{"compound": "Hg2TlLiS4", "space_group": "I-42m", "method": "r2SCAN+rVV10", "elastic shear modulus [GPa]": 13.3, "Young modulus [GPa]": 36.5, "transverse contraction ratio": 0.37, "density [g/cm³]": 6.29, "modulus of hydrostatic compression [GPa]": 47.7, "elastic anisotropy (universal index)": 1.8}
{"compound": "Sr2Mg3ZnSn4", "space_group": "P-4m2", "method": "DFT-r2SCAN", "shortest Mg–Sn bond length [Å]": 2.75, "shortest Zn–Sn bond length [Å]": 2.86, "shortest Sr–Sn bond length [Å]": 3.60}
{"compound": "AgMn3I8", "space_group": "C2/m", "method": "r2SCAN+U+rVV10", "DOS at EF with SOC [per eV per atom]": 0.53}
{"compound": "Ga5FeHf", "space_group": "P4/mmm", "method": "DFT-r2SCAN", "ρ × λ (worst axis) [×10⁻¹⁶ Ω m²]": 25.0}
{"compound": "Tl8Br4Cl3F", "space_group": "C2/m", "method": "r2SCAN+rVV10", "shortest Tl–F bond length [Å]": 2.80, "shortest Tl–Cl bond length [Å]": 3.13, "shortest Tl–Br bond length [Å]": 3.24}
{"compound": "CuK2RbF8", "space_group": "P2/m", "method": "DFT-r2SCAN", "electron effective mass along b [mₑ]": 19}
{"compound": "Ga2VZr2", "space_group": "P4/mbm", "method": "DFT-r2SCAN", "zirconium 4d density of states at the Fermi energy per eV per zirconium atom": 0.39, "vanadium 3d density of states at the Fermi energy per eV per vanadium atom": 0.33, "gallium 4s density of states at the Fermi energy per eV per gallium atom": 0.003, "gallium 4p density of states at the Fermi energy per eV per gallium atom": 0.10}
{"compound": "PtSc3N", "space_group": "Pnma", "method": "DFT-r2SCAN", "computed energy gap including spin-orbit interaction [eV]": 0.00}